Calculated properties

compound	space group	system	functional	remark	result
BN	F-43m	H substitutional on N, charge -2, H relaxed off the site, like an interstitial beside a vacancy	r2SCAN	-	2nd shortest H–B distance, counting neighbors of H and of its unrelaxed position 2.04 Å; k_stretch(H–B) for the 2nd nearest B neighbouring H or its starting site 1.1 eV/Å²; H–B distance (3rd to 4th nearest B among the neighbors of H and of its initial site) 2.69 Å; H–B bond-stretching force constant (3rd to 4th closest B atoms among the neighbours of H and of its original site) 0.1 eV/Å²; distance r(H–B) to the 5th nearest B (counting atoms neighbouring H or its site before relaxation) 3.17 Å; H–B stretching force constant for the 5th nearest B among the neighbors of H and of its initial site 0.0 eV/Å²
Zn-Hf co-doped wurtzite AlN with 8.33% Zn and 8.33% Hf on the cation sites	-	(0001) film at -3% biaxial strain, one quasi-random Al40Zn4Hf4N48 cell	LDA	the same calculation in r2SCAN+rVV10 missed its lab check	ordinary component of the high-frequency dielectric tensor, E ⊥ c 4.93; optical dielectric constant along the c-axis 5.30
gas-phase reaction AlMe2(tBu) → AlHMe2 + Me2C=CH2	-	-	CCSD(T)//PBE0-D3(BJ)	the same calculation in ωB97M-V missed its lab check	enthalpy of activation at 298 K (one step) 129.7 kJ/mol
hydrolytic Si–N scission by the acid H3O⁺(aq) in a Si(NHSiH3)(OH)2-NHSiH3 cluster representing silicon nitride	-	3 further explicit waters, etchant at 1 mol/L, associative path	B3LYP-D4/C-PCM	this method missed its lab check; ωB97M-V's Si-N barriers are far below those from measured etch rates	free energy rise between the two structures that determine the ωB97M-V barrier (25 °C) 58.6 kJ/mol